Calculated properties

- (101) surface of α-cristobalite SiO<sub>2</sub> with a single-silanol density of 4.9 nm⁻², Si atom (in C8H24GeO2SbSi2; bonded to 3 C and Sb; one of 2 alike) of the adsorbed product of the step O-Ge(OMe)3* + Sb(SiMe3)3 → O-Ge(OMe)2(Sb(SiMe3)2)* + SiMe3(OMe) (earlier: Ge(OMe)4 binds at O-H and loses OMe as MeOH), surface concentration Γ = 0.61 nm⁻²: r2SCAN ΔSCF on r2SCAN+rVV10 geometries (remark: not checked against measurements; the product may have lower forms) initial-state part of the Si 2p3/2 shift (relative to Si bonded to 3 C and Sb in gaseous Sb(SiMe3)3) 1.02 eV